Calculated properties

| crystal | symmetry | theory | remark | ΔE_mix vs. P2 LaAlTa₂O₈ and P2 LaAlNb₂O₈ [meV atom⁻¹] |
|---|---|---|---|---|
| LaAlTaNbO₈ | P2 | PBEsol | doubtful: the cell and its end members may not have kept one structure | -1.396 |